DFT results

With r2SCAN+SOC, we obtain for a neutral Cd antisite on the Sb site in CdSnAsSb (I212121) (vs. pure elements, 32 atoms/cell) (remark: doubtful: it includes the strain energy of another functional's geometry) a formation energy of 1.2 eV. Calculations on a neutral Zn antisite on the Bi site (site 1 of 2) in ZnBi2MnO6 (R3) (vs. pure elements, 30 atoms/cell) with PBEsol yield a formation energy of 1.1 eV. With r2SCAN+D3(BJ)-ATM+SOC, we obtain for a neutral P vacancy in InGa3P2Sb2 (P-4m2) (32-atom cell, from the pure elements) (remark: doubtful: it includes the strain energy of another functional's geometry) a formation energy of 3.0 eV. Calculations on a neutral In antisite on the Ga site (site 2 of 3) in InGa5P6 (Pmm2) (vs. pure elements, 24 atoms/cell) with r2SCAN+D3(BJ) yield a formation energy of 0.5 eV. Calculations on a neutral Zn vacancy (site 4 of 6) in MgZn6S7 (R3m) (vs. pure elements, 42 atoms/cell) with PET-OMat-S (machine-learned potential) yield a formation energy of 3.8 eV. Calculations on a neutral Al self-interstitial in Ti2Al5 (I4/mmm) (35-site supercell, μ_Ti at the Ti-rich limit) with WC (remark: doubtful: it includes the strain energy of another functional's geometry) yield a formation energy of 3.1 eV. With r2SCAN, we obtain for a neutral N vacancy (site 2 of 3) in HfTi5C3N3 (P4mm) (vs. pure elements, 48 atoms/cell) a formation energy of 3.1 eV. With r2SCAN+SOC, we obtain for a neutral Ag vacancy in RuAg2Zn5 (Fmmm) (vs. pure elements, 32 atoms/cell) (remark: doubtful: it includes the strain energy of another functional's geometry) a formation energy of 0.5 eV. With PBEsol, we obtain for a neutral Ge antisite on the Ni site in Pd3Ni3Ge2Si (P31m) (vs. pure elements, 27 atoms/cell) a formation energy of 2.5 eV. With TM, we obtain for a neutral As vacancy (next to 2 Al and 2 In) in In3AlAs2Sb2 (P1) (vs. pure elements, 32 atoms/cell) (remark: doubtful: it includes the strain energy of another functional's geometry) a formation energy of 2.7 eV. Calculations on a neutral Bi vacancy (site 2 of 3) in Cu2Bi5O12 (C2/m) (38-atom cell, from the pure elements) with HSE06 (remark: doubtful: it includes the strain energy of another functional's geometry) yield a formation energy of 5.2 eV. With rVV10, we obtain for a neutral Se antisite on the Te site in ZrPtSe2Te2 (P-3m1) (vs. pure elements, 24 atoms/cell) a formation energy of 0.0 eV.